DFT results

Within DFT (r2SCAN), an O vacancy with one H 2.3 Å away (charge 0; as H on metal; the missing O was bonded to 1 In and 2 Ga; the metals nearest to the vacant site are Ga at 1.7 Å, Ga at 2.0 Å, In at 2.2 Å, Zn at 3.1 Å and Ga at 3.2 Å) in amorphous indium gallium zinc oxide with an atomic ratio of In:Ga:Zn = 1:4:1 (remark: not checked against measurements; a learned potential made the glass; this form is never the stable one in HSE06) is found to have a root-mean-square width of the entire electron spin resonance spectrum arising from indium, gallium and hydrogen hyperfine interactions of 122.8 mT, an rms width of the whole ESR spectrum from In, Ga and H hyperfine coupling with the dominant nucleus omitted of 23.5 mT and a spin PR (fraction of the ~170-atom supercell) of 0.026.
Within DFT (r2SCAN), an O vacancy with one H 2.4 Å away (charge 0; as H on metal; the missing O was bonded to 1 Ga and 3 Zn; the metals nearest to the vacant site are Ga at 1.7 Å, Zn at 2.1 Å, Zn at 2.1 Å, Zn at 2.5 Å and Ga at 3.2 Å) in amorphous gallium zinc oxide with an atomic Ga:Zn ratio of 1:5 (remark: not checked against measurements; a learned potential made the glass; this form is never the stable one in HSE06) is found to have a root-mean-square width of the entire electron spin resonance spectrum arising from indium, gallium and hydrogen hyperfine interactions of 86.4 mT, an rms width of the whole ESR spectrum from In, Ga and H hyperfine coupling with the dominant nucleus omitted of 1.2 mT and a spin PR (fraction of the ~150-atom supercell) of 0.039.
An O vacancy (charge +1) in amorphous In-Ga oxide (In:Ga = 1:2) was studied in DFT (r2SCAN) (remark: not checked against measurements; a learned potential made the glass; such forms are almost never the stable ones; some sites may ionize in a larger cell), where its standard deviation σ of the entire electron paramagnetic resonance spectrum due to indium, gallium and hydrogen hyperfine splittings, mean of 28 sites equals 174.6 mT, its rms width of the whole ESR spectrum from In, Ga and H hyperfine splittings (smallest of 28 sites) equals 51.7 mT, its second-moment width √M2 of the whole EPR spectrum from In, Ga and H hyperfine couplings (highest of 28 sites) equals 638.6 mT and its SD (1σ) of the rms width of the whole EPR hyperfine pattern (In, Ga and H nuclei, 28 sites) equals 143.9 mT.
Within LAK on r2SCAN geometries, an O vacancy holding one H (charge 0; as H on metal; the missing O was bonded to 2 In, 1 Ga and 1 Zn; nearest metals Ga at 1.8 Å, Zn at 2.0 Å, In at 2.3 Å, In at 3.6 Å and In at 3.7 Å) in a-InGaZnO4 cooled at a rate of 270 × 10¹² K/s (remark: not checked against measurements; a learned potential made the glass; this form is never the stable one in HSE06) is found to have a root-mean-square width of the entire electron spin resonance spectrum arising from indium, gallium and hydrogen hyperfine interactions of 655.7 mT, an rms width of the whole ESR spectrum from In, Ga and H hyperfine coupling with the dominant nucleus omitted of 11.3 mT and a spin PR (fraction of the ~170-atom supercell) of 0.032.
An O vacancy with one H 2.9 Å away (charge 0; as H on metal; the missing O was bonded to 1 Ga and 3 Zn; the metals nearest to the vacant site are Zn at 1.7 Å, Zn at 1.9 Å, Ga at 3.4 Å, Zn at 3.4 Å and Ga at 3.6 Å) in amorphous gallium zinc oxide with an atomic Ga:Zn ratio of 1:2 was studied in LAK on r2SCAN geometries (remark: not checked against measurements; a learned potential made the glass; this form is never the stable one in HSE06), where its root-mean-square width of the entire electron spin resonance spectrum arising from indium, gallium and hydrogen hyperfine interactions equals 1.4 mT, its rms width of the whole ESR spectrum from In, Ga and H hyperfine coupling with the dominant nucleus omitted equals 1.1 mT and its spin PR (fraction of the ~160-atom supercell) equals 0.050.
Interstitial H (charge 0; with a neutral H atom or a hole on O) in amorphous gallium zinc oxide with an atomic Ga:Zn ratio of 5:1 was studied in LAK on r2SCAN geometries (remark: not checked against measurements; a learned potential made the glass; such forms are almost never the stable ones), where its standard deviation σ of the entire electron paramagnetic resonance spectrum due to indium, gallium and hydrogen hyperfine splittings, mean of 6 sites equals 21.2 mT, its rms width of the whole ESR spectrum from In, Ga and H hyperfine splittings (smallest of 6 sites) equals 19.7 mT, its second-moment width √M2 of the whole EPR spectrum from In, Ga and H hyperfine couplings (highest of 6 sites) equals 22.7 mT and its SD (1σ) of the rms width of the whole EPR hyperfine pattern (In, Ga and H nuclei, 6 sites) equals 1.0 mT.
Within DFT (r2SCAN), an O vacancy with one H 3.6 Å away (charge 0; as H on metal; the missing O was bonded to 2 In and 2 Zn; the metals nearest to the vacant site are In at 1.9 Å, In at 2.2 Å, Zn at 2.3 Å, Zn at 2.5 Å and In at 3.5 Å) in amorphous indium gallium zinc oxide with an atomic ratio of In:Ga:Zn = 1:1:4 (remark: not checked against measurements; a learned potential made the glass; it may ionize in a larger cell; this form is never the stable one in HSE06) is found to have a root-mean-square width of the entire electron spin resonance spectrum arising from indium, gallium and hydrogen hyperfine interactions of 261.9 mT, an rms width of the whole ESR spectrum from In, Ga and H hyperfine coupling with the dominant nucleus omitted of 101.5 mT and a spin PR (fraction of the ~160-atom supercell) of 0.059.